DFT results

Calculations on the (10-10) surface of Y3Mg3Ir2Pd (P-62m) (ending in half a plane of YMgPd over Mg) with DFT-r2SCAN yield a Δz of surface Mg (positive away from the slab center) of -0.10 angstrom, a Δz of surface Y (positive away from the slab center) of -0.36 angstrom and a Δz of surface Pd (positive away from the slab center) of -0.20 angstrom.
With DFT-r2SCAN, we obtain for cubic Laves phase HfW2 (100) (a half-occupied layer of W termination above Hf) a Δz of surface W (positive away from the slab center) of -0.19 angstrom.
With DFT-r2SCAN, we obtain for Sc4TiN4 (101) (I4/m, no. 87) (Sc termination above N, Sc and N) a Δz of surface Sc (positive away from the slab center) of -0.11 angstrom.
With DFT-r2SCAN, we obtain for PuNi3-type YIr3 (0001) (a half-occupied layer of Ir termination above Y) a Δz of surface Ir (positive away from the slab center) of -0.08 angstrom.
Calculations on the (10-1) surface of spurrite Ca5Si2O8(CO3) (2 Ca termination above CaO2) with DFT-r2SCAN yield a Δz of surface Ca (positive away from the slab center) of -0.17 angstrom.
With DFT-r2SCAN, we obtain for Ba2IrPtZn6 (100) (Fm-3m, no. 225) (a half-occupied layer of Ba2Zn2 termination above IrPtZn4) a Δz of surface Zn (positive away from the slab center) of -0.06 angstrom and a Δz of surface Ba (positive away from the slab center) of -0.50 angstrom.
Calculations on SnO (111) (Cmce, no. 64) (SnO termination above O) with r2SCAN+rVV10 yield a Δz of surface O (positive away from the slab center) of -0.17 angstrom and a Δz of surface Sn (positive away from the slab center) of -0.06 angstrom.
With r2SCAN+rVV10, we obtain for C4H8CuN4O8 (11-1) (C2/c, no. 15) (O (out of HO3) termination above N, H, O, HO2 (out of HO3) and H) a Δz of surface O (positive away from the slab center) of -1.19 angstrom.
Calculations on Nb7P4 (010) (C2/m, no. 12) (Nb7P4 termination above Nb7P4) with DFT-r2SCAN yield a Δz of surface P (positive away from the slab center) of 0.08 angstrom.
Calculations on PbF4 (001) (I4/mmm, no. 139) (F termination above PbF2) with r2SCAN+rVV10 yield a Δz of surface F (positive away from the slab center) of -0.02 angstrom.
Calculations on C6H4AgN5 (021) (P-1, no. 2) (H termination above AgCNH2) with r2SCAN+rVV10 yield a Δz of surface H (positive away from the slab center) of 0.09 angstrom.
Calculations on ErZnAsO (101) (P4/nmm, no. 129) (As termination above ZnO) with DFT-r2SCAN yield a Δz of surface As (positive away from the slab center) of 0.17 angstrom.
With DFT-r2SCAN, we obtain for Ag3F8 (10-1) (P2_1/c, no. 14) (a half-occupied layer of Ag termination above AgF3) a Δz of surface Ag (positive away from the slab center) of -1.05 angstrom.
With DFT-r2SCAN, we obtain for Fe4Ir (101) (I4/m, no. 87) (Fe termination above Fe and Ir) a Δz of surface Fe (positive away from the slab center) of -0.10 angstrom.
Calculations on ordered Sn0.25Ge0.75Te (11-20) (R3m, no. 160) (a half-occupied layer of Ge2Te2 termination above SnGeTe2) with r2SCAN+rVV10 yield a Δz of surface Ge (positive away from the slab center) of -0.39 angstrom and a Δz of surface Te (positive away from the slab center) of -0.09 angstrom.
Calculations on Sr3In4Pb (010) (Cmcm, no. 63) (2 Sr termination above 2 In) with DFT-r2SCAN yield a Δz of surface Sr (positive away from the slab center) of 0.00 angstrom.
With DFT-r2SCAN, we obtain for YbB6 (110) (Pm-3m, no. 221) (a half-occupied layer of YbB2 termination above 2 B) a Δz of surface Yb (positive away from the slab center) of -0.43 angstrom and a Δz of surface B (positive away from the slab center) of -0.20 angstrom.
With DFT-r2SCAN, we obtain for Au2In (110) (I4/mmm, no. 139) (Au2In termination above Au2In) a Δz of surface Au (positive away from the slab center) of 0.00 angstrom and a Δz of surface In (positive away from the slab center) of 0.04 angstrom.
With DFT-r2SCAN, we obtain for the (10-11) surface of ω-Zr (P6/mmm) (ending in Zr over Zr and Zr) a Δz of surface Zr (positive away from the slab center) of -0.05 angstrom.
Calculations on the (001) surface of La2NiO4 (P42/ncm) (ending in 2 O over 2 La) with r2SCAN+U yield a Δz of surface O (positive away from the slab center) of -0.02 angstrom.
Calculations on the (10-1) surface of Sr2YSbO6 (P21/c) (ending in O over O and O) with DFT-r2SCAN yield a Δz of surface O (positive away from the slab center) of -0.36 angstrom.
With DFT-r2SCAN, we obtain for LaAu3In4 (100) (P4/mmm, no. 123) (a half-occupied layer of Au2In2 termination above LaAuIn2) a Δz of surface Au (positive away from the slab center) of -0.64 angstrom and a Δz of surface In (positive away from the slab center) of -0.06 angstrom.
Calculations on CuIn (10-10) (P6/mmm, no. 191) (a half-occupied layer of CuIn termination above In) with DFT-r2SCAN yield a Δz of surface In (positive away from the slab center) of 0.08 angstrom and a Δz of surface Cu (positive away from the slab center) of -0.28 angstrom.
With DFT-r2SCAN, we obtain for Sc2FeZnC (001) (P4/mmm, no. 123) (a half-occupied layer of FeZn termination above Sc2C) a Δz of surface Fe (positive away from the slab center) of -0.03 angstrom and a Δz of surface Zn (positive away from the slab center) of 0.00 angstrom.
Calculations on the (221) surface of In2Sn2S3 (C2/c) (ending in S over S and In4Sn4S2) with r2SCAN+rVV10 yield a Δz of surface S (positive away from the slab center) of -0.11 angstrom.
With DFT-r2SCAN, we obtain for Co2CrGa Heusler alloy (111) (a half-occupied layer of Ga termination above Co) a Δz of surface Ga (positive away from the slab center) of -0.14 angstrom.
Calculations on Zn2Ni3O8 (10-10) (P6_3mc, no. 186) (2 O termination above Zn2NiO) with r2SCAN+U yield a Δz of surface O (positive away from the slab center) of 0.01 angstrom.
Calculations on γ′-Co4N (111) (a half-occupied layer of N termination above 4 Co) with DFT-r2SCAN yield a Δz of surface N (positive away from the slab center) of -0.01 angstrom.
With r2SCAN+rVV10, we obtain for CuSbS3 (0001) (R-3, no. 148) (3 S termination above Cu) a Δz of surface S (positive away from the slab center) of 0.00 angstrom.
With DFT-r2SCAN, we obtain for La2AuSn2 (010) (C2/m, no. 12) (La2AuSn2 termination above La2AuSn2) a Δz of surface La (positive away from the slab center) of -0.14 angstrom and a Δz of surface Au (positive away from the slab center) of -0.17 angstrom.
With DFT-r2SCAN, we obtain for alpha-PbO2-type ZnF2 (011) (F termination above Zn) a Δz of surface F (positive away from the slab center) of 0.15 angstrom.
With r2SCAN+rVV10, we obtain for Ba2GdCl7 (001) (P2_1/c, no. 14) (Cl termination above Ba, Cl and Cl) a Δz of surface Cl (positive away from the slab center) of -0.05 angstrom.